{"formula": "α-cristobalite SiO2(101) slab bearing 4.9 single silanols (≡Si-OH) per square nanometer of surface", "case": "band of the twist of CH2 bonded to two C (mixed with the bend of CH bonded to two C and Ir; the lower in wavenumber of 2 such; one mode per cell) at the reacting site after the step O-H* + Ir(MeCp)(chd) → O-Ir(chd)* + MeCpH (chd = 1,3-cyclohexadiene), in-plane cell area of 1.6 nm²", "xc": "DFT-PBEsol", "remark": "not checked against measurements; the product may have lower forms", "infrared intensity (per cell, field normal to the surface) [km/mol]": 0.2}